Calculated properties

* a-SiO2 with a surface OH coverage of 4.1 per nm², reaction O-H* + Hf(NMe2)4 → O-Hf(NMe2)3* + HNMe2 (Hf(NMe2)4 = tetrakis(dimethylamido)hafnium) at a full inhibitor layer of (3-aminopropyl)triethoxysilane (bound by APTES + H* → SiC7H18NO2* + C2H6O; 1.4 per nm²), less one molecule per cell,, supercell area 1.45 nm², p_gas = 10 Pa: transition-state theory on HSE06-D3(BJ)//r2SCAN+rVV10 (remark: not checked against measurements; from a constrained structure, not a true saddle; one patch of a glass that a learned potential made; the slab has a lower form; with estimated vibrations) decadic logarithm of the reverse reaction rate constant, k in s⁻¹, at 250 °C 3.0, log10 of the reactive sticking coefficient at 250 °C 0.0
* In-Ga-Zn oxide (amorphous, 1:1:2 metal atomic ratio), O atom (bonded to 2 In and 2 Zn; 3.63 Å from the defect) at interstitial H (charge -1; as a hydroxyl; nearest metals Ga at 2.5 Å, Zn at 2.8 Å, In at 2.9 Å, Ga at 3.0 Å and Zn at 3.3 Å): r²SCAN (remark: such values missed their lab check; a learned potential made the glass; metals trap two of the electrons, and in HSE06 such forms are almost never as stable as charge +1; includes a lasting rearrangement of the glass) C_Q(¹⁷O) 3.18 MHz, quadrupolar asymmetry parameter ηQ 0.35